Simulation summary

We ran SevenNet-0+D3(BJ) (machine-learned potential) on a P substitutional on Se (P_Se) (next to 3 Bi) in Bi3Sb3Se4Te5 (P1) (on 1 of 8 sublattice sites) and found that its ΔE_sub is 1.31 eV.
We ran vdW-DF-cx on a neutral Bi interstitial (Bi_i) in hexagonal Na3Bi (P63/mmc) (in the bismuth-rich limit, using a cell of 24 atoms) (remark: doubtful: it includes the strain energy of another functional's geometry) and found that its formation enthalpy is 0.95 eV.
We ran HSEsol on a neutral S vacancy in a sheet of WSSe (36-atom cell) and found that its calculated width of the largest electronic gap close to E_F is 1.879 eV and its calculated occupied-unoccupied gap is 1.879 eV.
We ran PBE+D3 on a neutral O interstitial (O_i) in GeSiO4 (P21) (24-atom host supercell) and found that its calculated width of the largest electronic gap close to E_F is 3.527 eV and its calculated occupied-unoccupied gap is 3.527 eV.